First-principles data

When PbMnBr4 (space group #10) is calculated with SevenNet-0+D3(BJ) (machine-learned potential), the average volume per atom is 30.8 Å3/atom.